Computed values

crystal & system & theory & remark & Ead (negative = bound) [eV] \\
\hline
Al(CH3)2Cl adsorbed on Al-terminated Al3Ti(110) precovered with 15.0 F per nm² & 1.4 nm² cell & rev-vdW-DF2 & this method missed its lab check on clean surfaces; the surface itself rearranges; the layer rearranges into a higher form than its reference, and a lower one may exist; the layer has a lower arrangement that the search missed; may include a further rebuilding of the surface & -1.06 \\